Calculated properties

DFT-PBEsol gives Sb substituting for Si (site 3 of 4) in SnSi2N4 in Pm (1 in 8) a ΔE_sub of 5.96 eV.
DFT-HSE06 predicts that Ca2Ni3GaSi4 in P-4m2 has a D(E) averaged from about 0.4 eV below to about 0.4 eV above EF of 0.294 states/eV per atom.
DFT-PBEsol gives Zn substituting for Ga in Sc2AgGa in P4/mmm (1 in 8) a ΔE_sub of 0.57 eV.
DFT-PBEsol predicts that Pb4SnZnTe6 in P1 has a cell length a of 4.480 Å, a b of 9.131 Å and a cell length c of 9.936 Å.